First-principles data

crystal & space group & case & functional & density of states within about 0.2 eV of the Fermi level [states/eV per atom] \\
\hline
SnGe₄C & Cm, monoclinic & uniaxially strained by -1.5% along [001] & hybrid DFT (HSE06) & 0.061 \\